According to rev-vdW-DF2, the band of the O-H stretch of hydrogen-bonded OH bonded to Si (the lower in wavenumber of 2 such; one mode per cell) at the reacting site after the step O-MoCl4* + H2O → O-MoCl3(OH)* + HCl (earlier: MoCl5 binds at O-H and loses Cl as HCl) on hydroxylated α-cristobalite SiO2(101) (single silanols, 4.9 OH/nm²) (cell area 1.6 nm²) (remark: not checked against measurements; the product may have lower forms) has an infrared intensity (per cell, field normal to the surface) of 84 km/mol.